First-principles data

When a neutral Li interstitial in Na5LiF6 (P-3m1) (36-atom cell) is calculated with PBE, the largest shift of a host atom is 1.255 Å.

We ran r2SCAN on a neutral aluminum interstitial (Al$_\text{i}$) in orthorhombic Al$_{3}$BN$_{4}$ (No. 36) (32-atom supercell) and found that its largest shift of a host atom is 0.933 Å.

When neutral nitrogen at an interstitial site (N$_\text{i}$) in hexagonal molybdenum monoarsenide (No. 194) (32-atom supercell) is calculated with PBEsol, the largest shift of a host atom is 0.417 Å.

When a neutral aluminum interstitial (Al$_\text{i}$) in trigonal AlGaInP$_{3}$ (No. 156) (24-atom supercell) is calculated with PBEsol, the largest shift of a host atom is 2.258 Å.

When a neutral Ga interstitial in In4GaSb5 (R3m) (30-atom cell) is calculated with PBEsol, the largest shift of a host atom is 2.676 Å.

When a neutral silicon interstitial (Si$_\text{i}$) in tetragonal ordered Ge$_{2.5}$Si$_{0.5}$N$_{4}$ (No. 82) (28-atom supercell) is calculated with PBE, the largest shift of a host atom is 1.138 Å.

We ran PBEsol on neutral hydrogen at an interstitial site (H$_\text{i}$) in rhombohedral antimony (No. 166) (32-atom supercell) and found that its largest shift of a host atom is 0.224 Å.

We ran rev-vdW-DF2 on neutral lithium at an interstitial site (Li$_\text{i}$) in 2H-molybdenum disulphide (24-atom supercell) and found that its largest shift of a host atom is 0.093 Å.

When neutral hydrogen at an interstitial site (H$_\text{i}$) in B3 zinc oxide (32-atom supercell) is calculated with PBE, the largest shift of a host atom is 0.422 Å.

When neutral copper at an interstitial site (Cu$_\text{i}$) in rhombohedral sodium indate (No. 166) (28-atom supercell) is calculated with PBEsol, the largest shift of a host atom is 0.711 Å.

We ran PBE on neutral carbon at an interstitial site (C$_\text{i}$) in trigonal Al$_{3}$Cu$_{2}$ (No. 164) (30-atom supercell) and found that its largest shift of a host atom is 0.390 Å.

When a neutral C interstitial in HfZr2N3 (P-3m1) (36-atom cell) is calculated with PBE, the largest shift of a host atom is 0.659 Å.

When a neutral silicon interstitial (Si$_\text{i}$) in trigonal CdSiMoO$_{6}$ (No. 149) (27-atom supercell) is calculated with PBEsol, the largest shift of a host atom is 0.234 Å.

We ran PBEsol on a neutral H interstitial in Y2TeO6 (R-3) (36-atom cell) and found that its largest shift of a host atom is 0.582 Å.

When a neutral carbon interstitial (C$_\text{i}$) in 4H-silicon carbide (72-atom supercell) is calculated with PBE, the largest shift of a host atom is 0.670 Å.

We ran PBEsol on neutral carbon at an interstitial site (C$_\text{i}$) in hexagonal osmium (No. 194) (36-atom supercell) and found that its largest shift of a host atom is 0.108 Å.

We ran PBE on a neutral Li interstitial in GeSi2 (Cm) (36-atom cell) and found that its largest shift of a host atom is 0.081 Å.

When a neutral Cu interstitial in Cd3ZnS3Se (R3m) (32-atom cell) is calculated with r2SCAN, the largest shift of a host atom is 0.127 Å.

We ran PBE on neutral oxygen at an interstitial site (O$_\text{i}$) in orthorhombic Ti$_{3}$TaSi$_{4}$ (No. 47) (32-atom supercell) and found that its largest shift of a host atom is 0.531 Å.

We ran PBEsol on a neutral magnesium interstitial (Mg$_\text{i}$) in trigonal Al$_{2}$Mg (No. 164) (24-atom supercell) and found that its largest shift of a host atom is 0.525 Å.

We ran LDA on neutral oxygen at an interstitial site (O$_\text{i}$) in NiAs-type CuSn (32-atom supercell) and found that its largest shift of a host atom is 0.379 Å.

We ran PBEsol on a neutral Co interstitial in Co (Fm-3m) (27-atom cell) and found that its largest shift of a host atom is 0.942 Å.

When a neutral arsenic interstitial (As$_\text{i}$) in trigonal ordered AlAs$_{0.5}$Sb$_{0.5}$ (No. 156) (36-atom supercell) is calculated with PBEsol, the largest shift of a host atom is 1.403 Å.

When neutral hydrogen at an interstitial site (H$_\text{i}$) in trigonal ordered Sn$_{0.5}$Si$_{0.5}$C (No. 156) (32-atom supercell) is calculated with PBEsol, the largest shift of a host atom is 0.205 Å.